DFT results

Q: What does ωB97M-V//r2SCAN+rVV10 give for the etch reaction GaF3(s) + 2 H2O(g) → GaF(OH)2(g) + 2 HF(g) of GaF3 (bulk) (space group R-3c) (remark: only r2SCAN+rVV10 has a lab check's verdict)?
A: The overall reaction energy per atom removed is 3.12 eV.

Task: estimate the HSE06-D3(BJ)//r2SCAN+rVV10 result for the reaction Co* + 2 HCl(g) + NH3(g) → Co vacancy holding 2 H + CoCl2(NH3)(g) at a top Co atom (originally bonded to 5 O) on bare CoO(100) (1.42 nm² cell) (remark: not checked against measurements; a structure isn't fully relaxed).
Answer: overall reaction energy per atom removed -0.92 eV

Q: What does HSE06-D3(BJ)//r2SCAN+rVV10 give for the reaction Hf* + 4 F* + 2 NH3(g) → Hf vacancy + HfF4(NH3)2(g) at a top Hf atom (originally bonded to 6 F) on amorphous HfOF2 (1.39 nm² cell) (remark: not checked against measurements; one site of one small amorphous model)?
A: The overall reaction energy per atom removed is 0.65 eV.

Q: What does r2SCAN+rVV10 give for the etch reaction MnCl2(s) + 2 HBr(g) → MnBr2(g) + 2 HCl(g) of MnCl2 (bulk) (space group R-3m)?
A: The overall reaction energy per atom removed is 2.08 eV.

Q: What does RPBE//r2SCAN+rVV10 give for the reaction Sc* + 3 F* + 3 Htfac(g) → Sc vacancy + Sc(tfac)3(g) + 3 HF(g) (tfac = trifluoroacetylacetonate) at a top Sc atom (originally bonded to 5 F) on fivefold site of ScF3(100) (1.62 nm² cell) (remark: r2SCAN+rVV10 missed its lab check on which materials etch; includes a rearrangement of the surface; the vacancy's form may be peculiar to r2SCAN+rVV10)?
A: The overall reaction energy per atom removed is 4.15 eV.

Task: estimate the HSE06-D3(BJ)//r2SCAN+rVV10 result for the etch reaction CuCl2(s) + 2 PEt3(g) → CuCl2(PEt3)2(g) of bulk CuCl2 (space group C2/m) (remark: only r2SCAN+rVV10 has a lab check's verdict).
Answer: overall reaction energy per atom removed -1.09 eV

Q: What does RPBE//r2SCAN+rVV10 give for the reaction Al* + 3 F* + iPrOH(g) → Al vacancy + AlF2(OiPr)(g) + HF(g) at a top Al atom (originally bonded to 3 F and 3 O) on surface-fluorinated α-Al2O3(0001), 10.2 F nm⁻² (in a rebuilt form of the surface, 1.37 nm² cell) (remark: r2SCAN+rVV10 missed its lab check on which materials etch; the surface has many rebuilt forms, and lower ones may exist)?
A: The overall reaction energy per atom removed is 3.31 eV.

Task: estimate the RPBE//r2SCAN+rVV10 result for the reaction Al* + 3 F* + NH3(g) → AlF2(NH2)(g) + HF(g) at the added Al atom (originally bonded to 5 F) on α-AlF3(01-12) decorated with a single added AlF3 unit (1.92 nm² cell) (remark: r2SCAN+rVV10 missed its lab check on which materials etch).
Answer: overall reaction energy per atom removed 2.66 eV

Task: estimate the RPBE//r2SCAN+rVV10 result for the reaction La* + 3 F* + 2 Hacnac(g) → La vacancy + LaF(acnac)2(g) + 2 HF(g) (acnac = 4-iminopent-2-en-2-olate) at a top La atom (originally bonded to 9 F) on (0001) surface of LaF3 (1.33 nm² cell) (remark: r2SCAN+rVV10 missed its lab check on which materials etch).
Answer: overall reaction energy per atom removed 3.62 eV

Task: estimate the ωB97M-V//r2SCAN+rVV10 result for the reaction Si* + 4 CH3COOH(g) → Si vacancy holding 4 H + Si(CH3COO)4(g) at a top Si atom (originally bonded to 4 O) on amorphous SiO2 with 1.4 free OH per nm² (1.45 nm² cell) (remark: r2SCAN+rVV10 missed its lab check on which materials etch; a state may be metastable; another Si also takes a fifth neighbour, which the equation doesn't show; one patch of a glass that a learned potential made; the site is in a strained three-membered ring; the surface is metastable, as it has a lower form).
Answer: overall reaction energy per atom removed -1.74 eV

Task: estimate the HSE06-D3(BJ)//r2SCAN+rVV10 result for the etch reaction HfF4(s) + H2O(g) → HfF3(OH)(g) + HF(g) of bulk HfF4 (space group C2/c) (remark: only r2SCAN+rVV10 has a lab check's verdict).
Answer: overall reaction energy per atom removed 2.83 eV

Task: estimate the HSE06-D3(BJ)//r2SCAN+rVV10 result for the reaction Hf* + 4 F* + CH3CN(g) → Hf vacancy + HfF4(CH3CN)(g) at a top Hf atom (originally bonded to 6 F; already out on the surface, 6.3 Å from its lattice site) on HfO2(-111) (monoclinic, fluorinated surface, 18.3 F/nm²) (in a rebuilt form of the surface, 1.31 nm² cell) (remark: not checked against measurements; the surface has many rebuilt forms, and lower ones may exist; the surface is metastable, as it has a lower form).
Answer: overall reaction energy per atom removed 1.67 eV

Q: What does rev-vdW-DF2//r2SCAN+rVV10 give for the reaction Ca* + 2 F* + 2 pyridine(g) → Ca vacancy + CaF2(py)2(g) (py = pyridine) at a top Ca atom (originally bonded to 7 F) on CaF2(111) (1.52 nm² cell) (remark: not checked against measurements)?
A: The overall reaction energy per atom removed is 4.00 eV.

Task: estimate the RPBE//r2SCAN+rVV10 result for the reaction Sn* + 4 F* + HI(g) → Sn vacancy + SnF3I(g) + HF(g) at a top Sn atom (originally bonded to 5 O and 1 F) on fluorinated rutile SnO2(110), with 9.3 F per nm² (1.29 nm² cell) (remark: r2SCAN+rVV10 missed its lab check on which materials etch; sensitive to the slab's thickness).
Answer: overall reaction energy per atom removed 1.94 eV

Q: What does rev-vdW-DF2//r2SCAN+rVV10 give for the reaction Ni* + 2 Cl* + HBr(g) → NiClBr(g) + HCl(g) at the added Ni atom (originally bonded to 4 Cl) on NiCl2(10-14) with an extra NiCl2 formula unit (1.44 nm² cell) (remark: r2SCAN+rVV10 missed its lab check on which materials etch; its electronic state is in doubt)?
A: The overall reaction energy per atom removed is 0.89 eV.

Task: estimate the HSE06-D3(BJ)//r2SCAN+rVV10 result for the reaction Cd* + 2 F* + 2 Sn(acac)2(g) → Cd vacancy + Cd(acac)2(g) + 2 SnF(acac)(g) at a top Cd atom (originally bonded to 7 F) on (111) surface of CdF2 (1.50 nm² cell) (remark: r2SCAN+rVV10 missed its lab check on which materials etch).
Answer: overall reaction energy per atom removed 2.92 eV